Computed values

crystal  space group  theory  remark  m_e* [m_0]
tetragonal NbLaSe4  I41/a, no. 88  r2SCAN  -  1.49
tetragonal GaLiBe2Se4  I-42m, no. 121  PBEsol  -  0.41
monoclinic SrGe2Br5Cl  Cm, no. 8  rVV10  -  0.66
cubic Sc2GeSe4  Fd-3m, no. 227  r2SCAN  -  0.63
orthorhombic Zn2CdBeSe4  Pmm2, no. 25  TASK  -  0.19
cubic ZnPbK2F6  Fm-3m, no. 225  LAK  -  0.75
rhombohedral TiHfPb2O6  R3, no. 146  PBEsol  -  1.18
monoclinic Cd2Si2PAs3  C2, no. 5  HISS+SOC  -  0.31
trigonal CsGeSbBr6  P312, no. 149  r2SCAN+D3(BJ)  -  0.70
triclinic AlGaTeSSe  P1, no. 1  HSE06  doubtful  0.33
rhombohedral Al2Ga2ScN5  R3m, no. 160  r2SCAN  -  0.25
monoclinic Cs6B2S5O  Pm, no. 6  PBEsol  -  0.64
triclinic As2TeSeCl2  P-1, no. 2  TASK  -  0.63
triclinic Hg4Mg2Se3S3  P1, no. 1  r2SCAN  -  0.11
orthorhombic LiSbS2  Pnma, no. 62  r2SCAN+D3(BJ)-ATM  -  0.42
trigonal ZnHgMg4Te6  P3m1, no. 156  PBEsol+D3  -  0.09
orthorhombic Au2SiS3  Cmc21, no. 36  r2SCAN  -  0.51
InAl4Sb3As2  I-4m2  r2SCAN+D3(BJ)  -  0.23
rhombohedral Zn2ScSbS6  R3, no. 146  r2SCAN+rVV10  doubtful  0.68
rhombohedral HgPbNa2Cl6  R3, no. 146  vdW-DF2  -  1.52
orthorhombic Ga2In3P4As  Imm2, no. 44  LDA  doubtful: the gap is so narrow that the bands may be inverted  0.03
monoclinic Au2K6IBr3  C2, no. 5  LDA  doubtful  0.74
LiZrIrSi  F-43m  HSE06  -  0.44
Rb2MgSiSe4  I-42m  mBJ  -  0.72